Within r2SCAN with HSE06 band edges, Ti3Au on indium phosphide (001) (remark: this method failed its lab check) is found to have an electron barrier of 0.40 eV and a hole barrier of 0.94 eV.
Within HSE06, NiSi0.5Ge0.5(10-1)/Si0.5Ge0.5(111) interface with Se substituted for Ge or Si (1.88×10¹⁴/cm²) (remark: an idealized interface; the same calculation in r2SCAN failed its lab check) is found to have an electron barrier of 0.39 eV and a hole barrier of 0.53 eV.
the hexagonal LaCu2(0001)/orthorhombic antimony trisulfide (100) interface was studied in r2SCAN+rVV10 with HSE06 band edges (remark: this method failed a lab check: a barrier's change between two metals on one substrate), where its electron barrier equals 0.92 eV and its hole barrier equals 0.87 eV.
Within r2SCAN+rVV10 with HSE06 band edges, the bcc molybdenum(110)/monoclinic tantalum pentoxide (110) interface (remark: this method failed a lab check: a barrier's change between two metals on one substrate) is found to have an electron barrier of 0.71 eV and a hole barrier of 3.97 eV.
Within r2SCAN+rVV10 with HSE06 band edges, the cubic TiRu(110)/orthorhombic gold(III) oxide (010) interface (remark: this method failed a lab check: a barrier's change between two metals on one substrate) is found to have an electron barrier of 0.86 eV and a hole barrier of 1.65 eV.
Within r2SCAN with HSE06 band edges, ZrRuSi on SiGe(110) (remark: this method failed its lab check) is found to have an electron barrier of 0.59 eV and a hole barrier of 0.44 eV.
Within r2SCAN+rVV10 with HSE06 band edges, the tetragonal CoPt(101)/cubic barium selenide (100) interface (remark: this method failed a lab check: a barrier's change between two metals on one substrate) is found to have an electron barrier of 0.60 eV and a hole barrier of 2.06 eV.
Within r2SCAN with HSE06 band edges, lithium on Cd2SeTe(110) (remark: this method failed a lab check: a barrier's change between two contacts on one III–V crystal; this method failed a lab check: a barrier's change between two nitrides or other such compounds on Si or Ge) is found to have an electron barrier of -0.47 eV and a hole barrier of 1.56 eV.
erbium antimonide on β-Ga2O3(001) was studied in r2SCAN with HSE06 band edges (remark: this method failed its lab check; 4f levels left out), where its electron barrier equals -0.01 eV and its hole barrier equals 4.20 eV.
Within r2SCAN+rVV10 with HSE06 band edges, the CrB-type tantalum monoboride (010)/cubic cadmium selenide (110) interface (remark: this method failed a lab check: a barrier's change between two metals on one substrate) is found to have an electron barrier of -0.23 eV and a hole barrier of 1.62 eV.
Ti2Ga on AlSb(001) was studied in r2SCAN with HSE06 band edges (remark: this method failed its lab check), where its electron barrier equals 1.00 eV and its hole barrier equals 0.57 eV.
Ni2B on α-Ga2O3(0001) was studied in r2SCAN with HSE06 band edges (remark: this method failed its lab check), where its electron barrier equals 0.60 eV and its hole barrier equals 4.03 eV.
Ti5Si3(0001)/Si0.5Ge0.5(111) interface with Sn substituted for Ge or Si (1.88×10¹⁴/cm²) was studied in HSE06 (remark: another sort of site lies lower; an idealized interface; the same calculation in r2SCAN failed its lab check), where its electron barrier equals 0.55 eV and its hole barrier equals 0.37 eV.
Within r2SCAN+rVV10 with HSE06 band edges, the cubic ruthenium aluminide (100)/rhombohedral zinc metastannate (11-20) interface (remark: this method failed a lab check: a barrier's change between two metals on one substrate) is found to have an electron barrier of 0.22 eV and a hole barrier of 2.93 eV.
the orthorhombic SRO(100)/rhombohedral bismuth ferrite (11-20) interface was studied in r2SCAN+rVV10 with HSE06 band edges (remark: this method failed a lab check: a barrier's change between two metals on one substrate), where its electron barrier equals 1.41 eV and its hole barrier equals 1.97 eV.
Co3B on 3C-SiC(001) was studied in r2SCAN with HSE06 band edges (remark: this method failed its lab check), where its electron barrier equals 0.52 eV and its hole barrier equals 1.70 eV.
Within r2SCAN+rVV10 with HSE06 band edges, the CsCl-type NdZn(111)/rhombohedral Ca2Pt3O8(0001) interface (remark: this method failed a lab check: a barrier's change between two metals on one substrate; 4f levels left out) is found to have an electron barrier of 1.05 eV and a hole barrier of 1.91 eV.
Within r2SCAN with HSE06 band edges, vanadium phosphide on gallium nitride (0001) (remark: this method failed its lab check) is found to have an electron barrier of 1.24 eV and a hole barrier of 1.91 eV.
Within r2SCAN+rVV10 with HSE06 band edges, Pm-3m Ni3Ge(110) on F-43m ZnSe(110) (remark: this method failed a lab check: a barrier's change between two metals on one substrate) is found to have an electron barrier of 0.96 eV and a hole barrier of 1.38 eV.
Within r2SCAN+rVV10 with HSE06 band edges, the β-Ta2N(10-10)/antiperovskite K3OI(110) interface (remark: this method failed a lab check: a barrier's change between two metals on one substrate) is found to have an electron barrier of 0.00 eV and a hole barrier of 2.36 eV.
Within r2SCAN+rVV10 with HSE06 band edges, Fm-3m Pd(100) on Fm-3m NiO(100) (remark: this method failed a lab check: a barrier's change between two metals on one substrate) is found to have an electron barrier of 2.90 eV and a hole barrier of 1.73 eV.
manganese monosilicide on 3C-SiC(110) was studied in r2SCAN with HSE06 band edges (remark: this method failed its lab check), where its electron barrier equals 0.35 eV and its hole barrier equals 1.87 eV.
Within r2SCAN+rVV10 with HSE06 band edges, ML platinum ditelluride in contact with vanadium ditelluride (remark: this method failed a lab check: a barrier's change between two contacts, against spectra) is found to have an electron barrier of 0.678 eV and a hole barrier of -0.027 eV.
ML molybdenum disulfide in contact with copper(110) was studied in r2SCAN+rVV10 with HSE06 band edges (remark: this method failed a lab check: a barrier's change between two contacts, against spectra), where its electron barrier equals 0.491 eV and its hole barrier equals 1.587 eV.